1. LaOAt, two-dimensional structure: r²SCAN ionization potential 6.3 eV
2. (010) BaHOBr surface (#62), d$_{slab}$ = 4.3 Å: LDA ionization potential 6.6 eV
3. (11$\bar{2}$0) Li$_2$TiN$_2$ surface (#164), d$_{slab}$ = 6.1 Å: r²SCAN ionization potential 3.9 eV
4. (11$\bar{2}$0) MgCd$_2$HgTe$_4$ surface (#160), d$_{slab}$ = 9.2 Å: GGA-PBEsol ionization potential 5.3 eV
5. ThNCl (P4/nmm), (100) surface, 12.1 Å film: r²SCAN ionization potential 4.7 eV
6. GeBiSbTe4 (Pm, No. 6), atomically thin sheet, number of layers: 1: LDA (remark: doubtful) ionization potential 5.4 eV
7. SiBiTe3, neutral Te vacancy in a sheet, 30-atom cell: HSE ionization potential 5.6 eV
8. RhGaSe$_3$, neutral Rh-site vacancy in a sheet, 20-atom simulation cell: HSE (remark: doubtful: the run may have ended in a false, metastable or unconverged electronic or spin state) ionization potential 6.0 eV
9. ZrSnSe4 (P21/m), sheet, 2 layers: r2SCAN+D3(BJ) ionization potential 6.2 eV
10. NaTaBr6 (C2/m), sheet, 2 layers: r2SCAN+D3(BJ) ionization potential 7.3 eV
11. (101) Rb$_2$TeO$_2$F$_4$ surface (#87), d$_{slab}$ = 20.4 Å: r²SCAN ionization potential 6.7 eV
12. In2S3 (Fddd), (010) surface, 8.0 Å film: HISS ionization potential 6.9 eV
13. (100) CaMnOS surface (#36), d$_{slab}$ = 7.5 Å: HSE (remark: not the ground state; doubtful: the cells may differ in a second way, such as a distortion that only some of them made, so their differences needn't come from the stated change) ionization potential 4.7 eV
14. (010) SrInClBr$_2$ surface (#11), d$_{slab}$ = 14.1 Å: HSE12+SOC ionization potential 6.3 eV
15. GdCuO$_2$, thin film exposing the (11$\bar{2}$0) face, with a thickness of about 7 Å, orientation given in the ordered crystal's own axes: GGA-PBEsol ionization potential 3.8 eV
16. (010) K$_2$PdS$_2$ surface (#36), d$_{slab}$ = 17.2 Å: r²SCAN ionization potential 3.2 eV
17. (001) PbCdOCl$_2$ surface (#14), d$_{slab}$ = 8.9 Å: r²SCAN ionization potential 6.7 eV
18. RbKNaSb (P-3m1), (10-10) surface, 9.7 Å film: HSE ionization potential 2.5 eV
19. (001) BaScCuTe$_3$ surface (#11), d$_{slab}$ = 9.2 Å: r²SCAN ionization potential 4.8 eV
20. (11$\bar{2}$0) MgCd$_3$STe$_3$ surface (#160), d$_{slab}$ = 4.5 Å: LDA ionization potential 5.8 eV
21. (100) KCdAs surface (#129), d$_{slab}$ = 6.8 Å: r²SCAN ionization potential 3.6 eV
22. (100) Pb$_5$CdS$_6$ surface (#12), d$_{slab}$ = 10.1 Å: GGA-PBEsol ionization potential 5.4 eV
23. (100) Cd$_3$Zn$_2$S$_3$Te$_2$ surface (#119), d$_{slab}$ = 4.2 Å: LDA ionization potential 5.4 eV
24. SiAs$_2$, neutral As-site vacancy (site 3 of 4) in a sheet, 48-atom simulation cell: LDA ionization potential 5.3 eV